DFT results

With PBE, we obtain for rhombohedral NiSe in R3m, no. 160 an incompressibility of 102 GPa.
Calculations on rhombohedral Ag$_{3}$ClS in R3, no. 146 with r²SCAN+rVV10 yield a calculated band gap of 1.01 eV.
Calculations on CsCl-type RbBr in Pm-3m with r²SCAN0 yield a magnetic moment of 0.00 μ_B/atom.
Calculations on TlPbO(NO2) in C2/m with PBEsol yield a ρ of 7.31 g/cm^3.
With the RPA on the volume (on PBEsol's orbitals), we obtain for monoclinic Na$_{2}$O$_{2}$STi in C2/c, no. 15 a RPA equilibrium volume of 16.95 Å³/atom.
Calculations on monoclinic ISbTe in C2/m, no. 12 with rev-vdW-DF2 yield a magnetic moment of 0.00 μ_B/atom.
Calculations on rhombohedral CaCoO$_{2}$ in R$\bar{3}$m, no. 166 (double counting: following, kelvin: 600) with PBEsol+DMFT at 600 K yield a minimum of the magnetic-ion character at the VBM and at the CBM (DMFT, 0 if gapless or if the gap is set by a wide band) of 79 % and a DMFT lasting moment m averaged over the Co sites of 2.9 μB.
Calculations on Lu2InF7 in Cmmm with HSE06 yield a calculated smallest direct band-gap energy E$_{g}$,dir of 5.67 eV, a ρ of 5.93 g/cm^3 and an E$_{hull}$ (compound itself excluded from the hull) of 19 meV atom⁻¹.
With PBEsol+DMFT at 600 K, we obtain for orthorhombic FeLa$_{2}$O$_{2}$S$_{2}$ in Ibam, no. 72 (double counting: following, kelvin: 600) a magnetic-ion share of the DOS at whichever edge of that gap has the smaller share of 63 %.
With r²SCAN+rVV10, we obtain for tetragonal AlInMgTe$_{4}$ in I$\bar{4}$, no. 82 a magnetic moment of 0.00 μ_B/atom.
With r2SCAN, we obtain for cubic CaH$_{6}$KNi$_{2}$ in Fm$\bar{3}$m, no. 225 a volume of 8.9 Å³/atom.
With PBE, we obtain for WMnFe2 in F-43m a volume of 12.5 Å³/atom.
Calculations on rhombohedral La$_{3}$Te$_{6}$Y in R$\bar{3}$c, no. 167 with HSE06 yield a calculated band gap of 1.46 eV.
With r²SCAN+rVV10, we obtain for rhombohedral Ca$_{2}$ClP in R$\bar{3}$m, no. 166 a magnetic moment of 0.00 μ_B/atom.
Calculations on anatase TiO2 in I41/amd with r²SCAN+U yield a ρ of 3.86 g/cm^3. Measurements on TiO2 (I41/amd) find a density of 3.9 g/cm³ (anatase, theoretical density).
With a fit to the RPA's screening (on r²SCAN's bands), we obtain for tetragonal Ba$_{2}$N$_{2}$Zn in I4/mmm, no. 139 a reciprocal screening length of 1.25 Å⁻¹.
Calculations on rhombohedral BaFeNaO$_{6}$Rh in R3, no. 146 with r²SCAN+U yield a ρ of 5.71 g/cm^3 and an E$_{hull}$ (compound itself excluded from the hull) of 85 meV atom⁻¹.
With r2SCAN, we obtain for orthorhombic RuSi$_{3}$Th$_{2}$ in Fmmm, no. 69 a volume of 20.6 Å³/atom.
Calculations on tetragonal Al$_{2}$CoPTh in I4mm, no. 107 with r2SCAN yield an E$_{f}$ of -0.80 eV atom⁻¹.
Calculations on tetragonal CaP$_{2}$PdZn in I$\bar{4}$m2, no. 119 with r2SCAN yield an E$_{f}$ of -0.71 eV atom⁻¹.
Calculations on hexagonal Ru$_{3}$SiY$_{2}$ in P6$_{3}$/mmc, no. 194 with r2SCAN (remark: the magnetic order is undecided) yield a max. atomic moment of 0.75 μB, a spontaneous magnetization of 0.21 T, an absolute DOS spin polarization at E$_{F}$ of 15 % and an energy change from FM to the most stable non-FM ordering of 2 meV per magnetic atom.
Calculations on trigonal BiK$_{2}$Pb$_{2}$Sb in P3m1, no. 156 with HSE06 with spin-orbit coupling yield a HSE06 band gap reduction due to spin-orbit coupling of 0.52 eV.
Calculations on rhombohedral FeO$_{6}$Sc$_{3}$ in R32, no. 155 with r²SCAN+U yield a ρ of 4.21 g/cm^3 and an E$_{hull}$ (compound itself excluded from the hull) of 50 meV atom⁻¹.
Calculations on La4Pd5Bi4 in P-43m with r2SCAN yield a Fermi-level density of states normalized to its average on the emptier side of 0.27 and an emptier-side mean DOS ⟨N(E)⟩ of 0.40 per eV per atom.